First-principles data

Formula, Case, Theory, Remark, Result
epi-Si0.5Ge0.5 on (001) Si with no strain relaxation, "Ge vacancy (charge -1; spin moment 1 μB; 3.5 Å into the Si0.5Ge0.5 from the interface; nearest its centre are Si at 1.9 Å, Si at 2.0 Å and Ge at 2.0 Å) in a stack", PBEsol on HSE06 geometries, atoms' shifts narrowly missed their lab check; one small model of the interface, defect-induced initial-state Si 2p core-level shift for one atom 1.9 Å from the defect center 0.29 eV; defect-induced initial-state Si 2p core-level shift for one atom 2.0 Å from the defect center 0.19 eV; defect-induced initial-state Ge 2p core-level shift for one atom 2.0 Å from the defect center -0.50 eV; defect-induced initial-state Ge 2p core-level shift for one atom 2.1 Å from the defect center -0.50 eV; defect-induced initial-state Si 2p binding-energy shift averaged over 2 atoms 3.5 Å from the defect center 0.11 eV; defect-induced initial-state Si 2p core-level shift for one atom 3.7 Å from the defect center -0.12 eV
Al3O3N glass, "reaction Al-O + HBr → Al-Br + H-O of one molecule with one Al-O bond, at one 1.76 Å bond picked as typical, with the attacked Al bonded to 2 O and 2 N, and the leaving O to 3 Al at angles of 93° and 137° to the bond, in the product", r2SCAN+rVV10, a learned potential made the glass; other bonds change too; the attacked bond doesn't fully break, Bader atomic charge Q of the attacked aluminum centre 2.44 e; partial charge (Bader) on the leaving O -1.54 e; QTAIM charge of the molecule's Br atom -0.83 e; QTAIM charge of the transferred H atom 0.64 e